DFT results

Formula	Space group	System	Method	Remark	Result	measured
yttrium tungsten nitride YWN3	R3c	-	DD-RSH-CAM with spin-orbit coupling	-	calculated DD-RSH-CAM direct–fundamental gap difference E_g,dir − E_g 0.08 eV	-
rubidium lead fluoride (RbPbF3)	R3c	-	r2SCAN	-	modulus of rigidity (G) 6 GPa; tensile modulus 17 GPa	-
holmium aluminum boride HoAlB4	Cmmm	-	r2SCAN	4f moments left out	magnetization M 0.0 μ_B/atom	-
platinum titanium oxide Pt2TiO6	P42/mnm	-	r2SCAN	-	mass per unit volume 9.17 g cm⁻³; energy above the convex hull of competing phases 8 meV/atom; atomisation energy per atom 5.19 eV/atom	-
yttrium arsenate (YAsO4)	P21/c	-	HSE06	-	calculated min. direct gap 6.15 eV	-
titanium tungsten oxide Ti4WO11	C2	-	HSE06	-	formation enthalpy -2.9 eV/atom	-
intermetallic FeNi2Pt(010) surface	Cmcm	-	r2SCAN	-	electron work function 4.8 eV	-
barium zinc phosphide BaZn2P2	I4/mmm	-	HSE06	-	calculated bandgap energy 0.5 eV	-
BeSiAs2(100) surface	P-4m2	-	r2SCAN	may be polar	surface formation energy 1.1 J/m²	-
lead bismuth selenide PbBi4Se	P3m1	-	r²SCAN+rVV10	-	magnetization M 0.0 μ_B/atom	-
CsNa2Be6B5O15	C2	-	a fit to the RPA's screening (on r²SCAN's bands)	-	range-separation parameter 1.39 Å⁻¹	-
lanthanum zinc tin oxide La2ZnSnO6	P21/c	wavelength: 193, thickness: 2000, diameter: 50, bias: 3, gap: HSE06, bands: semilocal	HSE06, with r²SCAN's spin-orbit correction	-	calculated photodiode band gap 4.75 eV	-
lithium antimonate (LiSbO3)	R3c	-	r2SCAN	-	mass per unit volume 5.74 g cm⁻³; energy above the convex hull of competing phases 20 meV/atom; atomisation energy per atom 4.36 eV/atom	-
WO3	R3	-	r²SCAN+U	-	low-frequency dielectric constant 40	WO3 (P21/c): static permittivity 300
cooperite (platinum(II) sulfide)	-	(102) face	r2SCAN	may be polar	surface formation energy 1.2 J/m²	-
anatase-type zirconia(213) surface	I41/amd	-	r2SCAN	-	surface formation energy 1.2 J/m²	ZrO2 (amorphous): mean surface energy 0.7 J/m² (surface enthalpy, derived from experimental data)